First-principles data

Compound  Symmetry  Functional  Energy of formation [eV/atom]
tetragonal ThMn2Si2  I4/mmm  DFT (PBE)  -0.6
tetragonal Li5Mn3P4  P-4m2  r2SCAN meta-GGA  -0.7